We ran r2SCAN+rVV10 with the gap of HSE06, with independent particles on Ba₃As₄ (No. 43) and found that its thin-film extinction coefficient (k) at λ = 365 nm is 1.40 and its index of refraction of the film at 365 nm is 2.93.

We ran r2SCAN+U with the gap of HSE06, with independent particles on VMgO₃ (No. 63) and found that its thin-film extinction coefficient (k) at λ = 365 nm is 0.00 and its index of refraction of the film at 365 nm is 1.87.

When ordered HgTe₀.₈Se₀.₂ (No. 160) is calculated with r2SCAN+rVV10, with independent particles, the thin-film extinction coefficient (k) at λ = 365 nm is 1.35 and the index of refraction of the film at 365 nm is 2.61.

When Os₂Y₅O₁₂ (No. 12) is calculated with r2SCAN with the gap of HSE06, with independent particles, the thin-film extinction coefficient (k) at λ = 365 nm is 0.06 and the index of refraction of the film at 365 nm is 2.44.

We ran r2SCAN+rVV10, with independent particles on Hg₂YTe (No. 63) and found that its thin-film extinction coefficient (k) at λ = 365 nm is 2.85 and its index of refraction of the film at 365 nm is 2.36.

We ran r2SCAN, with independent particles on Cu₆LaSi₂ (No. 123) and found that its thin-film extinction coefficient (k) at λ = 365 nm is 2.40 and its index of refraction of the film at 365 nm is 1.83.

When BiPr₃Te₂ (No. 65) is calculated with r2SCAN, with independent particles, the thin-film extinction coefficient (k) at λ = 365 nm is 1.39 and the index of refraction of the film at 365 nm is 2.76.

When Gd3BiO3 (C2/m) is calculated with r2SCAN with the gap of HSE06, with independent particles, the thin-film extinction coefficient (k) at λ = 365 nm is 1.41 and the index of refraction of the film at 365 nm is 2.81.